1. Sr3Ta4O12 (space group Im-3), neutral O interstitial, 38-atom cell: GGA-PBEsol density of states within about 0.4 eV of the Fermi level 0.119 states/eV per atom
2. vanadium tin oxide VSnO4 (space group #109): HSE largest spin moment on one atom 0.892 μB
3. magnesium cobalt oxide MgCoO3 (space group #148), (0001) facet, thickness t = 13.5 Å: r²SCAN+rVV10 work function 7.17 eV
4. ruthenium bismuth arsenide RuBiAs (space group #14), (010) facet, thickness t = 9.7 Å: HSE density of states within about 0.2 eV of the Fermi level 0.274 states/eV per atom